First-principles data

compound, case, theory, remark, log10 of the forward rate constant from the adsorbed state (s⁻¹) at 400 °C
a-SiO2 slab with 4.1 surface OH per nm², "reaction [C2H2N3]* + MoO2Cl2 → Cl* + [C2H2N3]MoO2Cl at a full inhibitor layer of 1,2,4-triazole (bound by triazole + OH* → C2H2N3* + H2O; 3.4 per nm²), less one molecule per cell,, in-plane cell area 1.45 nm², pressure of the gas 10 Pa", transition-state theory on HSE06-D3(BJ)//r2SCAN+rVV10, not checked against measurements; one patch of a glass that a learned potential made; the slab has a lower form; with estimated vibrations, 4.7